Calculated properties

Compound; System; Method; Remark; Energy change on moving the solute from its most stable bulk Cu site to the most stable segregation site (negative if bound) [eV]
Zn at the Σ17 (410)[001] symmetric tilt grain boundary in fcc Cu; 1.26 solute atoms/nm²; r²SCAN; this method missed its lab check; -0.19